monoclinic ordered Ge$_{0.5}$Si$_{0.5}$O$_{2}$ (space group No. 14) by MACE-MPA-0 (machine-learned potential) => formation energy -2.27 eV atom⁻¹